non-centrosymmetric orthorhombic HfO2 (Pca2_1) with a cation-site Y fraction of 12.5%, a compensating O-site vacancy fraction of 3.12% and dopant clustering on adjacent sites, supercell of Hf28Y4O62, σij = 0 for all components / r2SCAN meta-GGA / mean static permittivity (at fixed strain) 25.6 / static permittivity along the long axis a (at fixed strain) 20.7 / static permittivity along b (at fixed strain) 24.1 / static permittivity along the polar axis c (at fixed strain) 32.1
a single P adatom on bare TiN(100) / r²SCAN+rVV10 / distance to the nearest Ti atom (at the easiest hop's saddle) 2.48 Å / height above the clean surface's outermost atom (at the easiest hop's saddle) 2.02 Å / Bader charge (at the easiest hop's saddle) -0.74 e / magnitude of its Hirshfeld spin moment (at the easiest hop's saddle) 0.69 μB
H/Si(001)-(2×1) with rebonded SB-type steps, reaction BCl3(g) + H* → BCl2* + HCl(g) (exchange with a surface group; the two bonds swap partners) at a surface Si atom that is rebonded to a step, 4.73 nm² surface cell / transition-state theory on ωB97M-V//r²SCAN+rVV10 with a CCSD(T) cluster correction (remark: not checked against measurements) / log10 of the rate of crossing the barrier in s⁻¹ (from the gas at 1 Torr, per free site, 400 °C) -7.9 / log10 of the rate of crossing the barrier in s⁻¹ (from the gas at 1 Torr, per free site, 600 °C) -5.5 / log10 of the rate of crossing the barrier in s⁻¹ (from the gas at 1 Torr, per free site, 800 °C) -3.9 / log10 of the rate of crossing the barrier in s⁻¹ (from the gas at 1 Torr, per free site, 1000 °C) -2.8 / log10 of the rate constant of crossing the barrier in s⁻¹ (from the adsorbed state, 400 °C) 0.2 / log10 of the rate constant of crossing the barrier in s⁻¹ (from the adsorbed state, 600 °C) 3.0
isolated slab with 8 metal-atom layers built from bulk ferroelectric Pca21 Hf0.5Zr0.5O2 in the (101) orientation, c as the polar axis, Hf layers alternating with Zr layers, 37 Å² surface cell with 2 H⁺ bound to the negative side and 2 OH⁻ to the positive side / r²SCAN on r²SCAN+rVV10 geometries (remark: not checked against measurements; includes the effect of the field from its faces' net charge; it may have no barrier to the lower form; only metastable) / excess energy per surface area (mean of both faces, relative to the crystal and free H2O at 0 K) 1.156 J/m² / energy relative to the bulk monoclinic (P21/c) phase and free H2O at 0 K 386.5 meV per cation / energy change from the bare film (per pair of charges put on the faces, taking up H2O, negative if favorable) -1.827 eV
amorphous InGaZnO4 (cooled at 270 K/ps), In atom (bonded to 5 O; 2.77 Å from the defect) at an O vacancy holding one H (charge +1; as H on metal; the missing O was bonded to 1 In and 2 Zn; nearest metals Zn at 1.8 Å, In at 2.2 Å, Zn at 2.3 Å, In at 2.8 Å and Ga at 3.1 Å) / r2SCAN meta-GGA (remark: such values missed their lab check, which had only other elements; a learned potential made the glass; includes a lasting rearrangement of the glass) / quadrupole coupling C_Q of ¹¹⁵In 245 MHz / field-gradient asymmetry η 0.65
cubic RuAl (space group Pm-3m), freestanding 1.05 nm (110) film, slab of 5 atomic layers, ordered Cl adlayer (7.9 atoms/nm²) on the top surface, 300 K, transport along [001] / PBEsol on rescaled r²SCAN geometries (remark: not checked against measurements; functionals differ widely on its moments; the adsorbed atoms are so close that they probably repel and overlap) / ballistic conductance per width 16.1 G₀/nm / ballistic conductance per cross-sectional area 1.18 ×10¹⁵ S/m² / ratio to the bulk's ballistic conductance per area 0.924 / ratio to the bulk's conductivity (at the same constant relaxation time) 0.633 / ratio to the clean film's ballistic conductance (along the same crystal direction) 1.01
amorphous Al2O3 with 7.2×10¹⁴ OH/cm², reaction GaMe3 → GaMe2* + Me* (GaMe3 = trimethylgallium), 1.11 nm² supercell / HSE06-D3(BJ)//r²SCAN+rVV10 (remark: r2SCAN+rVV10 missed its lab check on barriers; includes a surface proton's move; one patch of a glass that a learned potential made; other bonds change too; the slab has a lower form) / activation barrier (from the adsorbed state) 1.70 eV
Ga2O3 in the amorphous phase, Ga atom (bonded to 5 O; 3.59 Å from the defect) at an O vacancy holding one H (charge -1; as H on metal; the missing O was bonded to 3 Ga; nearest metals Ga at 1.6 Å, Ga at 1.9 Å, Ga at 2.4 Å, Ga at 3.2 Å and Ga at 3.5 Å) / r2SCAN meta-GGA (remark: not checked against measurements; a learned potential made the glass; metals trap two of the electrons, and in HSE06 such forms are almost never as stable as charge +1; without the cell's charged background, about 0.2 eV higher per unit of positive charge; with the core hole its sign may differ) / initial-state Ga 1s binding-energy shift (relative to its element's mean in the defect-free film) -0.39 eV / initial-state Ga 1s binding-energy shift (relative to the same atom without the defect) -0.19 eV